Simulation summary

Q: What does HSE06 hybrid DFT give for the point defect Br_S in 2H-tungsten disulphide (remark: this method missed its lab check on levels)?
A: The zero-phonon line for hole capture in charge state 0 is 1.09 eV, the lattice reorganization energy λ (h⁺ capture, initial q = 0) is 0.28 eV, the average phonon energy ⟨ħω⟩ for hole trapping at a defect of charge 0 is 21 meV, the HR factor S, lower limit (h⁺ capture, charge state 0) is 13.2, the classical energy barrier for hole capture by multiphonon emission at charge 0 is 0.59 eV and the luminescence band maximum for radiative capture of a hole by the defect with charge 0 is 0.81 eV.